Formula  Symmetry  Theory  Density of states within about 0.2 eV of the Fermi energy [states/eV per atom]
Ba2Sb3AsP2  P1  PBEsol  0.066